Simulation summary

[ωB97X-D3(BJ)] gas-phase silylation Ir(acac)(CO)2 + Si2Cl6 → Ir(SiCl3)(CO)2 + SiCl3OC(CH3)(CHC(CH3)(O)), acac: acetylacetonate: newly formed Ir–Si bond distance in product 1 = 2.30 Å, MBO of the newly formed Ir–Si bond in product 1 = 0.90, Hirshfeld charge of Ir in the first product = -0.09 e